r²SCAN-D4//PBE0-D3(BJ) run on gas-phase reaction AlMe2(hfac) → AlMe2 + hfac, hfac: hexafluoroacetylacetonato (remark: not checked against measurements) finished: bond dissociation enthalpy, ΔH_298 = 571.6 kJ mol⁻¹
r²SCAN-D4//PBE0-D3(BJ) run on gas-phase reaction Sr(OAc)2 → Sr(OAc) + OAc (remark: not checked against measurements) finished: bond dissociation enthalpy, ΔH_298 = 496.2 kJ mol⁻¹
CCSD(T)//PBE0-D3(BJ) run on the gas-phase reaction SbCl3(SMe2) → SbCl3 + Me2S (remark: not checked against measurements) finished: bond dissociation enthalpy, ΔH_298 = 36.7 kJ mol⁻¹
ωB97M(2)//PBE0-D3(BJ) run on gas-phase reaction Pd(Me-amd)2 → Pd(Me-amd) + Me-amd, Me-amd: N,N'-dimethylacetamidinato (remark: not checked against measurements) finished: bond dissociation enthalpy, ΔH_298 = 356.3 kJ mol⁻¹
PBE0-D3(BJ) run on gas-phase reaction SnH3(NEtMe) → SnH3 + NEtMe (remark: not checked against measurements) finished: bond dissociation enthalpy, ΔH_298 = 235.4 kJ mol⁻¹, reaction entropy at 298 K and 1 bar = 172 J/(mol K)
ωB97M-V//PBE0-D3(BJ) run on the gas-phase reaction TiCp2Et2 → TiCp2Et + Et (remark: unsure, as CCSD(T) disagrees) finished: bond dissociation enthalpy, ΔH_298 = 148.5 kJ mol⁻¹, reaction Gibbs energy, Δ_rG, at T = 298 K and p = 1 bar = 83 kJ mol⁻¹, reaction Gibbs energy, Δ_rG, at T = 500 K and p = 1 bar = 39 kJ mol⁻¹, reaction Gibbs energy, Δ_rG, at T = 700 K and p = 1 bar = -3 kJ mol⁻¹
ωB97M(2)//PBE0-D3(BJ) run on the gas-phase reaction Ge(OH) → Ge + OH (remark: not checked against measurements) finished: bond dissociation enthalpy, ΔH_298 = 410.4 kJ mol⁻¹
ωB97M-V//PBE0-D3(BJ) run on gas-phase reaction MgCl(NHtBu) → MgCl + NHtBu (remark: not checked against measurements) finished: bond dissociation enthalpy, ΔH_298 = 327.2 kJ mol⁻¹, reaction Gibbs energy, Δ_rG, at T = 298 K and p = 1 bar = 279 kJ mol⁻¹, reaction Gibbs energy, Δ_rG, at T = 500 K and p = 1 bar = 244 kJ mol⁻¹, reaction Gibbs energy, Δ_rG, at T = 700 K and p = 1 bar = 210 kJ mol⁻¹
PBE0-D3(BJ) run on the gas-phase reaction NbF5(OMe2) → NbF5 + Me2O (remark: not checked against measurements) finished: bond dissociation enthalpy, ΔH_298 = 84.8 kJ mol⁻¹, reaction entropy at 298 K and 1 bar = 151 J/(mol K)
ωB97M(2)//PBE0-D3(BJ) run on gas-phase reaction SiPh4 → SiPh3 + Ph (remark: not checked against measurements) finished: bond dissociation enthalpy, ΔH_298 = 432.3 kJ mol⁻¹
CCSD(T)//PBE0-D3(BJ) run on gas-phase reaction BCl2(StBu) → BCl2 + StBu (remark: not checked against measurements) finished: bond dissociation enthalpy, ΔH_298 = 424.3 kJ mol⁻¹
PBE0-D3(BJ) run on gas-phase reaction CH3 → CH2 + H finished: bond dissociation enthalpy, ΔH_298 = 453.9 kJ mol⁻¹, reaction entropy at 298 K and 1 bar = 115 J/(mol K)
ωB97M-V//PBE0-D3(BJ) run on the gas-phase reaction MoCpEt(CO)3 → MoEt(CO)3 + Cp (remark: not checked against measurements) finished: bond dissociation enthalpy, ΔH_298 = 389.6 kJ mol⁻¹, reaction Gibbs energy, Δ_rG, at T = 298 K and p = 1 bar = 324 kJ mol⁻¹, reaction Gibbs energy, Δ_rG, at T = 500 K and p = 1 bar = 279 kJ mol⁻¹, reaction Gibbs energy, Δ_rG, at T = 700 K and p = 1 bar = 235 kJ mol⁻¹
PBE0-D3(BJ) run on the gas-phase reaction Y(iPr-amd)3 → Y(iPr-amd)2 + iPr-amd, iPr-amd: N,N'-diisopropylacetamidinato (remark: not checked against measurements; the functionals disagree widely) finished: bond dissociation enthalpy, ΔH_298 = 480.4 kJ mol⁻¹, reaction entropy at 298 K and 1 bar = 234 J/(mol K)
r²SCAN-D4//PBE0-D3(BJ) run on gas-phase reaction AuMe(CO) → AuMe + CO (remark: this method missed its lab check) finished: bond dissociation enthalpy, ΔH_298 = 161.7 kJ mol⁻¹
PBE0-D3(BJ) run on gas-phase reaction Cu(mmp)2 → Cu(mmp) + mmp, mmp: 1-methoxy-2-methyl-2-propoxo (remark: not checked against measurements) finished: bond dissociation enthalpy, ΔH_298 = 322.6 kJ mol⁻¹, reaction entropy at 298 K and 1 bar = 223 J/(mol K)